Simulation summary

| crystal | space group | method | result |
|---|---|---|---|
| Ti2NbPtN | P4/mmm | r²SCAN | mean Bader basin volume (Ti) 9.7 Å³; mean Bader basin volume (Nb) 13.6 Å³; mean Bader basin volume (Pt) 27.0 Å³; mean Bader basin volume (N) 10.3 Å³ |
| inverse spinel MgGa2O4 | Imma | r²SCAN | mean Bader basin volume (Mg) 4.3 Å³; mean Bader basin volume (Ga) 7.8 Å³; mean Bader basin volume (O) 12.7 Å³ |